* Se₅Te [C2]: HSE06 + SOC thermopower S (undoped, best-conducting direction, 600 K) -78 uV/K, zero-doping Seebeck coefficient at 600 K in the second most conductive principal direction -192 uV/K, zero-doping Seebeck coefficient at 900 K in the second most conductive principal direction -17 uV/K, 600 K undoped thermopower along the axis of third-highest σ -194 uV/K, 900 K undoped thermopower along the axis of third-highest σ -38 uV/K